PBEsol gives Pt2CuIn [#139] a resistivity of a square wire of width 8 nm at 300 K of 12.2 micro-ohm cm.
PBEsol predicts that ordered ZrGa0.5Al2.5 [#71] has a resistivity of a square wire of width 8 nm at 300 K of 26.5 micro-ohm cm.
PBEsol gives Zr2BSe [P63/mmc] a resistivity of a square wire of width 8 nm at 300 K of 36.1 micro-ohm cm.
PBEsol gives Zr2B2S [P-6m2] a resistivity of a square wire of width 8 nm at 300 K of 39.8 micro-ohm cm.
PBEsol gives B31 rhodium monosilicide a resistivity of a square wire of width 8 nm at 300 K of 41.2 micro-ohm cm.
PBEsol gives PdAlO2 [R-3m] a resistivity of a square wire of width 8 nm at 300 K of 10.8 micro-ohm cm.
PBEsol predicts that Sc2RuPt [#225] has a resistivity of a square wire of width 8 nm at 300 K of 23.9 micro-ohm cm.
PBEsol predicts that SrRh2GeSi [#107] has a resistivity of a square wire of width 8 nm at 300 K of 24.2 micro-ohm cm.
PBEsol predicts that CaRu2Si2 [I4/mmm] has a resistivity of a square wire of width 8 nm at 300 K of 34.8 micro-ohm cm.
PBEsol gives Mg2Rh [#139] a resistivity of a square wire of width 8 nm at 300 K of 18.2 micro-ohm cm.
PBEsol predicts that LiPt2Cu [R-3m] has a resistivity of a square wire of width 8 nm at 300 K of 7.6 micro-ohm cm.
PBEsol gives Ba3Al2Si2 [#71] a resistivity of a square wire of width 8 nm at 300 K of 56.2 micro-ohm cm.